Simulation summary

CdPb$_2$Te$_3$ [#164] | mBJ | hole conductivity effective mass (directional harmonic mean): 0.423 m₀
wurtzite boron nitride, +1.5% [11-20]/[0001] shear strain | revPBE | hole conductivity effective mass (directional harmonic mean): 0.696 m₀ | energy relative to the unstrained structure: 1.396 meV/atom | shear stress: 4.991 GPa
LiSbTe$_2$ [#166] | DFT (LDA) | hole conductivity effective mass (directional harmonic mean): 0.491 m₀ | G$_{VRH}$: 23.62 GPa | polycrystalline Young's modulus (Hill): 58.85 GPa | elastic constant C$_{11}$: 76.74 GPa | elastic constant C$_{12}$: 21.40 GPa
rock-salt calcium sulphide [#225] | DFT-PBE | hole conductivity effective mass (directional harmonic mean): 0.502 m₀